Simulation summary

We ran r²SCAN on Ta2Be (I4/mcm, tetragonal) and found that its energy of formation is -0.2 eV/atom.

When ThTa2O7 (C2/m) is calculated with r²SCAN, the volume is 12 Å³/atom.

We ran HSE on PbLuInS4 (Pnma, orthorhombic) and found that its net moment is 0.0 μB/atom.

When MgPdAs (F-43m) is calculated with r²SCAN, the ratio of the second-greatest to the greatest of the three principal plasma energies is 1.

When LiNi3N (Pm-3m, cubic) is calculated with r²SCAN, the density is 6.38 g/cm³, the energy above competing phases is 33 meV/atom, the cohesive energy is 4.21 eV/atom and the states at Fermi level is 0.56 per eV per atom.

When gamma-TiAl (P4/mmm, tetragonal) is calculated with r²SCAN (remark: the magnetic order is undecided), the largest atomic moment is 0.41 μB, the magnetisation is 0.00 T, the size of the spin polarisation at Fermi level is 0.0 % and the lead of parallel spins over the best other order is -2 meV per magnetic atom.

When Nb2In7C (R-3m) is calculated with r²SCAN, the energy of formation is -0.2 eV/atom.

We ran GGA-PBEsol on NaPtB (P-6m2) and found that its energy of formation is -0.1 eV/atom.

When Li2BaHgSb2 (P3m1, trigonal) is calculated with PBEsol, quasi-harmonic to first order, the mean linear thermal expansion at 300 K by PBEsol is 21.1 10⁻⁶/K, the mean Grüneisen parameter at 300 K by PBEsol is 1.59 and the thermal pressure coefficient at 300 K by PBEsol is 2.40 MPa/K.

We ran r²SCAN+rVV10 on Cs2InCl4 (Cmmm) and found that its net moment is 0.0 μB/atom.

When NaVO2F2 (P21, monoclinic) is calculated with r²SCAN, the electronic permittivity is 3.19, the lowest optical vibration is 74 cm⁻¹, the highest vibration at Γ, with the longitudinal shift is 1095 cm⁻¹ and the frequency of Na in step with its own copies is 200 cm⁻¹.

We ran anisotropic Eliashberg theory in PBEsol on Lu2IrPd (Fm-3m, cubic) and found that its superconducting temperature by anisotropic Eliashberg theory is 0.0 K.

When Li2PdPt (P-3m1, trigonal) is calculated with phonons alone in r²SCAN, at 300 K, the mean free path of electrons at 300 K in r2SCAN is 29.2 nm.

When CsScO2 (P63/mmc, hexagonal) is calculated with r²SCAN+rVV10, the density is 5.47 g/cm³, the energy above competing phases is 77 meV/atom and the cohesive energy is 5.56 eV/atom.

We ran r²SCAN on Li6Zr4S11 (C2/m, monoclinic) and found that its density is 3.18 g/cm³, its energy above competing phases is 20 meV/atom and its cohesive energy is 4.80 eV/atom.

When NaAlF4 (Cmcm) is calculated with r²SCAN+rVV10, the net moment is 0.0 μB/atom.